Computed values

Task: estimate the r²SCAN result for cation-ordered rocksalt lithium orthoniobate.
Answer: calculated E_gap 4.5 eV

Q: What does HSE give for a random alloy of Ba0.492Sr0.508O (Fm-3m)?
A: The calculated E_gap is 3.8 eV.

Task: estimate the r²SCAN+rVV10 result for In3AsSe6 (P-1).
Answer: calculated E_gap 1.0 eV

Task: estimate the HSE result for a random alloy of LaSb1−xPx (x = 0.756) (Fm-3m).
Answer: calculated E_gap 0.0 eV

Q: What does HSE give for a random alloy of Ge(Se1−xOx)2 (x = 0.031) (I-42d)?
A: The calculated E_gap is 2.4 eV.

Task: estimate the HSE result for a random alloy of (VxRu1−x)2O5 (x = 0.875) (Pmmn).
Answer: calculated E_gap 2.0 eV

Q: What does r²SCAN give for In2AlP3 (I-4m2)?
A: The calculated E_gap is 1.8 eV.

Task: estimate the HSE result for a random alloy of Cu2CdSi0.5Ge0.5S4 (Pmn21).
Answer: calculated E_gap 2.0 eV

Q: What does r²SCAN give for ordered Ga0.75Al0.25P (I-42m)?
A: The calculated E_gap is 1.9 eV.

Task: estimate the HSE result for a random alloy of CuIn0.35Al0.65Te2 (I-42d).
Answer: calculated E_gap 1.7 eV

Task: estimate the r²SCAN result for NaBa2OsO6 (Fm-3m).
Answer: calculated E_gap 0.0 eV

Q: What does r²SCAN+rVV10 give for molybdenum dichloride dioxide (Pmm2)?
A: The calculated E_gap is 1.8 eV.

Q: What does HSE give for a random alloy of Ga1.25Al0.75Se3 (Cc)?
A: The calculated E_gap is 2.4 eV.

Task: estimate the HSE result for a random alloy of Cu2HgSnTe0.4S3.6 (I-42m).
Answer: calculated E_gap 0.7 eV

Task: estimate the HSE result for a random alloy of AgIn0.875Ga0.125Se2 (I-42d).
Answer: calculated E_gap 1.0 eV

Q: What does HSE give for a random alloy of BaxSr1−xMoO4 (x = 0.35) (I4_1/a)?
A: The calculated E_gap is 5.3 eV.